Calculations on Fe2MnSi(1 1 1) surface in Fm-3m (Mn termination above Fe and, on the other side, Fe termination above Si) with r²SCAN yield an average surface energy of 2.40 J/m² and an azimuthally averaged mean surface stress (tensile > 0) of -0.4 N/m.